First-principles data

compound & case & functional & remark & result \\
\hline
clean strained Si(001)-(2×1), ε$_{∥}$ = −3.0% & reaction Ga (second layer) + Si (top layer) → Ga (top layer) + Si (second layer) (direct exchange between the top two layers; the two bonded atoms swap places directly, with no adatom or vacancy to help), 2.22 nm² surface cell & HSE06-D3(BJ)//r²SCAN+rVV10 & not checked against measurements; its electronic state is in doubt; the reference surface relaxed to a lower form & forward reaction barrier, E$_{a}$,fwd 1.03 eV \\
MoO$_{2}$I$_{2}$* → MoO$_{2}$I* + I* on Mo(110) already carrying 14.3 × 10¹⁴ Zn adatoms/cm² & surface cell area 1.12 nm² & harmonic transition-state theory on rev-vdW-DF2 & this method missed its lab check on clean surfaces' barriers; an adsorbed state may be short-lived; it may split as it lands; may be too fast, as any rise to the separated fragments isn't counted & log10 of the forward rate coefficient in s⁻¹ at 200 °C 12.0; log10 of the forward rate coefficient in s⁻¹ at 300 °C 12.1; log10 of the forward rate coefficient in s⁻¹ at 400 °C 12.1 \\
gas-phase reaction Ru(C2H5)Cp(CO)2 + Si(CH3)(OSiH3)3 → Ru(C2H5)(CH3)(CO)2 + Si(OSiH3)3(cyclo[CHCHCHCHCH]) & second reactant: a molecular model of a methyl; surface modeled: a low-k organosilicate & PBE0-D3(BJ)//ωB97X-D3(BJ) (ωB97X-V for some structures) & not checked against measurements & enthalpy change from reactants to products at 298 K 229.7 kJ mol⁻¹ \\
Hf at the Rh(111)/TiN(111) coincidence interface with Ti-terminated TiN & areal solute density 1/1.00 nm⁻², commensurate 16:13 surface cells, θ = 13.9°, ε(TiN) = -0.4%, -0.4% & r²SCAN & this method missed its lab check; an idealized interface, with no sites tried inside the TiN; the conductor would break within itself first & solute-induced change in the work of separation per solute atom in the Rice-Wang model, solute on the TiN side after fracture (negative = embrittling) 3.74 eV; ΔW$_{sep}$ (solute on the TiN fracture surface) 0.60 J m-2 \\
α-cristobalite SiO$_{2}$(101) surface with 4.9 single silanol groups/nm² & reaction La-O-H* + SiCl4 → La-O-SiCl3* + HCl (next cycle's ligand exchange; following O-H* + LaCp3 → O-La(C5H5)2* + CpH and then O-La(C5H5)2* + H2O → O-La(C5H5)(OH)* + CpH and then O-La(C5H5)(OH)* + H2O → O-La(OH)2* + CpH; the grafted La is bonded to two O and two OH of the surface), 1.63 nm² supercell & r²SCAN+rVV10 & the starting surface has a lower form & pre-reaction HOMO level of the slab relative to E$_{vac}$ -7.07 eV; lowest unoccupied orbital energy of the unreacted slab on the vacuum scale -1.37 eV; highest occupied orbital energy E$_{HOMO}$ of the reacted slab (vacuum level at zero, any gaseous product desorbed) -7.48 eV; slab LUMO energy relative to vacuum after the reaction step (any gaseous product removed) -1.75 eV \\
gas-phase abstraction Ru(Me-amd)2(CO)2 + CH3 → Ru(CH3NC(CH3)NCH2)(Me-amd)(CO)2 + CH4 & Me-amd: N,N'-dimethylacetamidinate & transition-state theory with Eckart tunneling on PBE0-D3(BJ)//ωB97X-D3(BJ) & not checked against measurements & log10 k$_{HPL}$ at 100 °C (k in cm³/molecule/s) -15.0; log10 k$_{HPL}$ at 200 °C (k in cm³/molecule/s) -14.6; log10 k$_{HPL}$ at 300 °C (k in cm³/molecule/s) -14.4; log10 k$_{HPL}$ at 400 °C (k in cm³/molecule/s) -14.2 \\
pristine Co(0001) & ordered monolayer of the alkyne C20H38 (R-C≡CH → RCC* + ½ H2, R = octadecyl), coverage 5.44 molecules nm⁻², 2 per surface cell & rev-vdW-DF2 & - & number of gauche defects in the chains 0 per cell; mean number of adsorbate–substrate bonds 6 per molecule; average C–Co bond length (molecule–surface) 2.02 angstrom \\
amorphous Ga2O3 & Ga atom (bonded to 4 O; 2.81 Å from the defect) at interstitial H (charge +1; as a hydroxyl; nearest metals Ga at 2.4 Å, Ga at 2.4 Å, Ga at 2.8 Å, Ga at 3.0 Å and Ga at 3.3 Å) & r²SCAN & such values missed their lab check; a learned potential made the glass; the sign means little, as η is near 1 & ⁷¹Ga QCC (C_Q) -7.3 MHz; EFG tensor asymmetry 0.94 \\
gas-phase ligand exchange between NbF$_{5}$ and SiCl(CH$_{3}$)$_{3}$ to form NbClF$_{4}$ and SiF(CH$_{3}$)$_{3}$ & - & ωB97X-D3(BJ) & - & bond length r(Nb–F) (reactant 1, reacting bond) 1.87 angstrom; Mayer bond index for the Nb-F bond that reacts in the first reactant 0.93; net charge on the Nb atom in reactant 1 by Hirshfeld partitioning 1.16 e; Si–Cl interatomic distance for the bond undergoing reaction in the second reactant 2.08 angstrom; Mayer bond order (MBO) of the reactive Si–Cl bond in the second reactant 1.09; q$_{Hirshfeld}$(Si) in reactant 2 0.39 e \\
F at the Ru(0001)/Si-terminated 3C-SiC(111) coincidence interface & areal solute density 1/0.76 nm⁻², commensurate 4:3 surface cells, θ = 30°, ε(SiC) = 1.4%, 1.4% & GGA-PBEsol & not checked against measurements; an idealized interface, with no sites tried inside the SiC & E$_{seg}$ at the most favorable segregation site, relative to a substitutional site in bulk Ru (negative if bound) -2.83 eV \\
interstitial hydrogen near the Al$_{2}$O$_{3}$/Ge(001) heterointerface & 0.7 Å into the amorphous Al2O3 from interface 1, the upper (001) face of Ge against Al2O3, bonded to 1 O at charge +1, bonded to 1 O at charge -1 & HSE & one site in one model; includes a wider rearrangement of the stack; the H stays a proton, with its electrons on the stack's own atoms; its depth differs with its charge; this method missed its lab check; includes rebonding & total mass-weighted displacement, +1/-1 14.4 amu^½ Å \\
gaseous FeCp2 & name: bis(cyclopentadienyl)iron & binary-encounter-Bethe (BEB) theory on G0W0 levels//ωB97X-D3(BJ) & not checked against measurements & electron-impact ionisation rate coefficient for Maxwellian electrons at kT = 2 eV 1.6e-15 m³/s; electron-impact ionisation rate coefficient for Maxwellian electrons at kT = 3 eV 9.4e-15 m³/s; electron-impact ionisation rate coefficient for Maxwellian electrons at kT = 5 eV 4.8e-14 m³/s; electron-impact ionisation rate coefficient for Maxwellian electrons at kT = 10 eV 2.2e-13 m³/s \\